Q: What does r2SCAN with HSE06 band edges give for $\mathrm{Al_{Zn}}$ in Cu$_2$ZnSiSe$_4$ in Pmn2$_1$?
A: The transition level above valence band (+1/0) is 1.66 eV and the transition level below conduction band (+1/0) is 0.02 eV.

Q: What does hybrid DFT (HSE06) give for As on Li's site in LiAsF6 in R-3?
A: The transition level above valence band (+2/0) is 4.74 eV, the transition level below conduction band (+2/0) is 3.64 eV, the transition level above valence band (0/-1) is 6.17 eV, the transition level below conduction band (0/-1) is 2.21 eV, the transition level above valence band (-1/-2) is 6.29 eV and the transition level below conduction band (-1/-2) is 2.09 eV.

Q: What does DD-RSH-CAM give for $\mathrm{V_{O}}$ in Mg$_6$TiO$_8$ in Fm$\bar{3}$m (24e site (0.23, 0, 0)) (remark: further charges may be stable)?
A: The transition level above valence band (+2/+1) is 4.23 eV, the transition level below conduction band (+2/+1) is 3.53 eV, the transition level above valence band (+1/0) is 5.21 eV and the transition level below conduction band (+1/0) is 2.55 eV.

Task: estimate the hybrid DFT (HSE06) result for $\mathrm{V_{Cd}}$ in CdZn$_3$S$_4$ in P$\bar{4}$3m (remark: further charges may be stable).
Answer: transition level above valence band (+4/+2) 0.03 eV, transition level below conduction band (+4/+2) 2.91 eV, transition level above valence band (+2/0) 0.70 eV, transition level below conduction band (+2/0) 2.24 eV, transition level above valence band (0/-2) 1.13 eV and transition level below conduction band (0/-2) 1.81 eV

Q: What does DD-RSH-CAM give for $\mathrm{In_{Cd}}$ in stannite Ag$_2$CdSnS$_4$?
A: The transition level above valence band (+1/0) is 1.72 eV and the transition level below conduction band (+1/0) is 0.02 eV.

Q: What does r2SCAN+rVV10 with HSE06 band edges give for $\mathrm{O_{As}}$ in In$_8$As$_7$P in F$\bar{4}$3m (site at 0 0 0, multiplicity 4, Wyckoff letter a) (remark: further charges may be stable)?
A: The transition level above valence band (+1/0) is 0.53 eV and the transition level below conduction band (+1/0) is 0.00 eV.

Q: What does hybrid DFT (HSE06) give for $\mathrm{Fe_{Zn}}$ in Zn$_5$Te$_4$S in Imm2 (site at 0 0 0, multiplicity 2, Wyckoff letter a)?
A: The transition level above valence band (0/-1) is 1.84 eV and the transition level below conduction band (0/-1) is 0.13 eV.

Task: estimate the r2SCAN with HSE06 band edges result for $\mathrm{O_{F}}$ in CsAu$_2$F$_7$ in C2/c (4e site (0, 0.68, 0.25)) (remark: further charges may be stable).
Answer: transition level above valence band (0/-1) 2.92 eV and transition level below conduction band (0/-1) 1.09 eV

Task: estimate the hybrid DFT (HSE06) result for $\mathrm{V_{Sr}}$ in monoclinic SrNb$_2$O$_6$.
Answer: transition level above valence band (+3/+2) 1.10 eV, transition level below conduction band (+3/+2) 3.43 eV, transition level above valence band (+2/+1) 1.27 eV and transition level below conduction band (+2/+1) 3.27 eV

Task: estimate the r2SCAN+rVV10 with HSE06 band edges result for $\mathrm{V_{S}}$ in Ba$_2$P$_2$S$_6$ in P2$_1$/c (4e site (0.31, 0.53, 0.25)) (remark: further charges may be stable).
Answer: transition level above valence band (+2/+1) 0.35 eV, transition level below conduction band (+2/+1) 3.95 eV, transition level above valence band (+1/0) 0.86 eV and transition level below conduction band (+1/0) 3.44 eV

Q: What does r2SCAN+rVV10 with HSE06 band edges give for $\mathrm{Al_{Sb}}$ in AlSb in F$\bar{4}$3m (remark: further charges may be stable)?
A: The transition level above valence band (0/-1) is 0.49 eV, the transition level below conduction band (0/-1) is 1.27 eV, the transition level above valence band (-1/-2) is 0.98 eV and the transition level below conduction band (-1/-2) is 0.78 eV.

Q: What does r2SCAN+rVV10 with HSE06 band edges give for $\mathrm{Al_{Ge}}$ in Ag$_2$GeTe$_2$S in Cmc2$_1$?
A: The transition level above valence band (0/-1) is 0.05 eV and the transition level below conduction band (0/-1) is 0.63 eV.

Task: estimate the r2SCAN with HSE06 band edges result for Ni on Ag's site in BaSrAg2Te2F2 in P4mm.
Answer: transition level above valence band (+1/0) 0.72 eV, transition level below conduction band (+1/0) 1.57 eV, transition level above valence band (0/-1) 1.56 eV and transition level below conduction band (0/-1) 0.72 eV

Q: What does hybrid DFT (HSE06) give for $\mathrm{Ge_{B}}$ in NdB$_3$O$_6$ in C2/c (Wyck. 8f, x/a = 0.23, y/b = 0.43, z/c = 0.08) (remark: 4f levels left out)?
A: The transition level above valence band (+1/-1) is 3.55 eV and the transition level below conduction band (+1/-1) is 3.83 eV.

Q: What does hybrid DFT (HSE06) give for interstitial H in Y3Ga5O12 in Ia-3d?
A: The transition level above valence band (+1/-1) is 4.49 eV and the transition level below conduction band (+1/-1) is 0.86 eV.

Q: What does r2SCAN+rVV10 with HSE06 band edges give for interstitial O in SrSeO3 in P21/c (remark: further charges may be stable)?
A: The transition level above valence band (0/-2) is 3.44 eV and the transition level below conduction band (0/-2) is 2.45 eV.